{"formula": "Ti3CuN", "sg": "P63/mmc", "case": "with the lattice vectors of Ti3AuN", "xc": "AM05", "D(E) averaged from about 0.2 eV below to about 0.2 eV above EF [states/eV per atom]": 0.865}
{"formula": "NaAgBe2Sb2", "sg": "C2/m", "xc": "DFT (r2SCAN)", "remark": "doubtful: this method may have relaxed the cell to another structure than the given one", "Γ-point frequency of the computational cell's topmost phonon branch [cm^-1]": 513.5}